Formula; Space group; Method; Average Bader charge of Ba [e]; Average Bader charge of In [e]; Average Bader charge of Sb [e]
monoclinic Ba2In2Sb3; C2/m; r2SCAN+rVV10; 1.30; 0.29; -1.06